When Cl2 Fe2 O5 Sr3 in I4/mmm, #139 is calculated with r2SCAN meta-GGA, the mass density is 4.69 g/cm3, the decomposition energy ΔE_d (compound minus competing phases) is -22 meV per atom and the cohesive energy is 5.16 eV/atom.

We ran r2SCAN+rVV10 on As1 Lu3 Se4 Tl2 in R-3m, #166 and found that its V/N is 26.6 A^3/atom.

When Ca1 P2 Zn2 in P-3m1, #164 is calculated with HSE06 hybrid DFT, the theoretical E_g^dir is 1.92 eV.

We ran r2SCAN meta-GGA on Ge1 Li1 Ru1 in P4/nmm, #129 (remark: the magnetic order is undecided) and found that its net spin moment is 0.28 μB/atom.